Calculated properties

Formula & Symmetry & System & Functional & Remark & Result \\
\hline
W$_{3}$MoSe$_{8}$ & Pmm2 & under biaxial strain of +1.5% in the (010) plane & vdW-DF-cx & - & calculated band gap 0.75 eV \\
Sc$_{7}$AlN$_{8}$ & R-3m & - & PBE & - & formation energy from the elements -1.80 eV per atom \\
K$_{3}$MgMn$_{2}$F$_{9}$ & P4/mmm & - & PBE+U & - & volume 14.8 A^3/atom \\
AlGa$_{3}$B$_{4}$N$_{4}$P$_{4}$ & P-6m2 & under biaxial strain of +3% in the (0001) plane & PBE+D3(BJ) & doubtful: the gap is so narrow that the bands may be inverted & CBM effective mass 0.12 m0 \\
InAlP$_{2}$ & Cm & - & PBEsol & - & hole effective mass m$_{h}$* harmonically averaged over directions 0.271 m0 \\
Si$_{2}$GeO$_{6}$ & C222 & under biaxial strain of -1% in the (001) plane & r2SCAN & - & volume 14.4 A^3/atom \\
SiGe$_{5}$N$_{8}$ & Pm & - & SevenNet-0 (machine-learned potential) & - & volume 12.3 A^3/atom \\
WMoSe$_{4}$ & P-6m2 & biaxially strained by +2% in the (0001) plane, cell otherwise fixed & r2SCAN+D3(BJ) & - & CBM effective mass 0.68 m0 \\